We ran DFT-PBEsol on a (010) slab of MgSn2O3 [P21/m, #11] (6.0 Å thin film) and found that its computed smallest direct gap is 1.642 eV.

We ran DFT (LDA) on a (11-20) slab of Zn4SSe2Te [P3m1, #156] (8.0 Å thin film) and found that its computed smallest direct gap is 2.157 eV.

When a (001) slab of ordered Ge0.5Si0.5O2 [P21/c, #14] (9.4 Å thin film) is calculated with HSE06@PBE, the computed smallest direct gap is 4.500 eV.

When a (110) slab of HfGeTe4 [Cmc21, #36] (7.7 Å thin film) is calculated with HSE06@PBE, the computed smallest direct gap is 1.000 eV.

When a (100) slab of Ga2S3 [Imm2, #44] (7.3 Å thin film) is calculated with PBEsol+D3, the computed smallest direct gap is 2.316 eV. In the lab, bulk Ga2S3 (Cc) shows a band gap of 3.2 eV.

We ran PBE0@PBE on a 2D slab of Mg2H2O3 [P-3m1, #164] (1-layer-thick film) and found that its computed smallest direct gap is 4.942 eV.

When the (110) surface of zinc-blende InP [F-43m] (16.6 Å film) is calculated with HSE06@PBE, the computed smallest direct gap is 1.676 eV. In the lab, bulk InP (sphalerite, F-43m) shows a band gap of 1.35 eV (at Γ).

When a 2D slab of SnPtSe4 [C2/m, #12] (1-layer-thick film) is calculated with PBE+D3(BJ), the computed smallest direct gap is 1.264 eV.